First-principles data

Compound	Case	Method	Remark	Result
dangling bond on an As atom back-bonded to two Ga atoms close to the As-terminated GaAs(001)/Al2O3 interface	0.7 Å into the GaAs from interface 1, the upper As-terminated (001) face of GaAs against Al2O3, total charge 0, reaction: As-H + H′2 → As-H′ + HH′	RPBE + transition-state theory with a kT/h prefactor	one path at one site in one model; an end point may not be fully relaxed; more than one step, with one saddle converged; not checked against measurements	log₁₀ of the forward reaction rate (s⁻¹) including zero-point energy at 125 °C 5.3; log₁₀ of the forward reaction rate (s⁻¹) including zero-point energy at 400 °C 8.7
regular Hf-O bond near the HfO2(100) (orthorhombic)/SiO2 (amorphous) interface	0.6 Å into the orthorhombic HfO2 from interface 1, total charge 0, reaction: Hf-O + HF → Hf-F + H-O	r2SCAN + transition-state theory with a kT/h prefactor	one path at one site in one model; not checked against measurements	log₁₀ of the forward reaction rate (s⁻¹) including zero-point energy at 125 °C 7.6; log₁₀ of the forward reaction rate (s⁻¹) including zero-point energy at 400 °C 10.0; log10 k_−1 (k_−1 in s⁻¹, reverse step, ZPE-corrected) at 125 °C 6.6; log10 k_−1 (k_−1 in s⁻¹, reverse step, ZPE-corrected) at 400 °C 9.4